| Crystal | Symmetry | observed | Method | Remark | B/G | Longitudinal wave velocity [km s⁻¹] | Shear sound velocity [km s⁻¹] | Mean sound velocity vm [km s⁻¹] | Debye characteristic temperature [K] | Minimum lattice thermal conductivity [W/mK] |
|---|---|---|---|---|---|---|---|---|---|---|
| orthorhombic Nb2Ni2Al | Cmmm | - | DFT (r2SCAN) | metallic, and in good metals electrons carry most of the heat | 2.54 | 6.05 | 3.07 | 3.44 | 423 | 1.2 |
| hexagonal Sr3Pt | P6322 | - | DFT (r2SCAN) | metallic, and in good metals electrons carry most of the heat | 1.79 | 2.87 | 1.63 | 1.81 | 154 | 0.28 |
| rhombohedral AgAu4ZnAl2 | R-3m | - | DFT (r2SCAN) | metallic, and in good metals electrons carry most of the heat | 6.82 | 3.52 | 1.23 | 1.40 | 165 | 0.52 |
| KCo(HCO2)3 | C2/c | - | r2SCAN+U | - | 1.93 | 4.60 | 2.55 | 2.84 | 372 | 1.0 |
| triclinic Ti6Ni5Ga | P-1 | - | DFT (r2SCAN) | metallic, and in good metals electrons carry most of the heat | 3.24 | 5.80 | 2.71 | 3.05 | 379 | 1.1 |
| tetragonal Ba3YIn4 | P4/mmm | - | DFT (r2SCAN) | metallic, and in good metals electrons carry most of the heat | 2.01 | 3.01 | 1.65 | 1.84 | 167 | 0.33 |
| cubic SrHfO3 | Pm-3m | SrHfO3 (orthorhombic perovskite, Pnma): longitudinal speed of sound = 6118 m/s (ceramic, 298 K, 91% dense, ultrasonic pulse-echo), transverse speed of sound = 3531 m/s (ceramic, 298 K, 91% dense, ultrasonic pulse-echo), Debye temperature = 490 K (ceramic, from elastic constants, 91% dense, ultrasonic pulse-echo) | DFT (r2SCAN) | - | 1.63 | 6.52 | 3.78 | 4.20 | 519 | 1.4 |
| tetragonal Sr4InO5 | I4 | - | DFT (r2SCAN) | metallic, and in good metals electrons carry most of the heat | 1.95 | 5.31 | 2.93 | 3.26 | 379 | 0.95 |
| monoclinic Ag3In(AsO4)2 | C2/m | - | DFT (r2SCAN) | - | 5.25 | 4.41 | 1.72 | 1.95 | 244 | 0.77 |
| monoclinic CaSeO3 | P21/c | - | r2SCAN+rVV10 | - | 1.90 | 3.81 | 2.12 | 2.36 | 277 | 0.70 |
| tetragonal YScPdAg | P4mm | - | DFT (r2SCAN) | metallic, and in good metals electrons carry most of the heat | 3.36 | 4.28 | 1.98 | 2.23 | 241 | 0.61 |
| trigonal ScAgAu2Ga2 | P-3m1 | - | DFT (r2SCAN) | metallic, and in good metals electrons carry most of the heat | 3.30 | 3.70 | 1.72 | 1.93 | 221 | 0.58 |
| tetragonal TiNbMn | I4mm | - | DFT (r2SCAN) | metallic, and in good metals electrons carry most of the heat | 2.74 | 6.04 | 2.99 | 3.36 | 406 | 1.1 |
| orthorhombic CsSr2Cl5 | Immm | - | r2SCAN+rVV10 | - | 2.04 | 3.63 | 1.98 | 2.20 | 210 | 0.43 |
| tetragonal Hf5CoRu4 | P4/mmm | - | DFT (r2SCAN) | metallic, and in good metals electrons carry most of the heat | 1.95 | 4.92 | 2.71 | 3.02 | 352 | 0.88 |
| Ti2WRh9 | R3m | - | DFT (r2SCAN) | metallic, and in good metals electrons carry most of the heat | 1.93 | 6.20 | 3.43 | 3.82 | 472 | 1.3 |
| C11H11BrN2O2S | P-1 | - | r2SCAN+rVV10 | - | 2.46 | 3.30 | 1.70 | 1.90 | 257 | 0.77 |
| orthorhombic AuSn3Sb2 | Immm | - | r2SCAN+rVV10 | metallic, and in good metals electrons carry most of the heat | 2.68 | 3.33 | 1.66 | 1.87 | 188 | 0.43 |
| triclinic Fe(C3H6O)2(SCN)2 | P-1 | - | r2SCAN+rVV10 | - | 2.45 | 3.71 | 1.91 | 2.13 | 286 | 0.85 |
| Ga4GeSb2Se | I-42m | - | r2SCAN+rVV10 | - | 1.67 | 4.39 | 2.53 | 2.81 | 283 | 0.60 |
| NiAuZn | P21/m | - | DFT (r2SCAN) | metallic, and in good metals electrons carry most of the heat | 5.00 | 3.84 | 1.53 | 1.73 | 215 | 0.67 |
| tetragonal Pd2AuGa | P4/mmm | - | DFT (r2SCAN) | metallic, and in good metals electrons carry most of the heat | 3.78 | 4.13 | 1.83 | 2.06 | 247 | 0.70 |
| hexagonal Nb4SnC2As | P-6m2 | - | DFT (r2SCAN) | metallic, and in good metals electrons carry most of the heat | 2.00 | 6.22 | 3.41 | 3.80 | 457 | 1.2 |
| orthorhombic LaY2Ru | Cmcm | - | DFT (r2SCAN) | metallic, and in good metals electrons carry most of the heat | 2.29 | 3.39 | 1.78 | 1.99 | 193 | 0.41 |